Computed values

monoclinic Pd₂NiAu₃Sn₆ in C2/m, monoclinic; hybrid DFT (HSE06) (remark: doubtful: it includes the strain energy of another functional's geometry); energy of formation: -0.3 eV/atom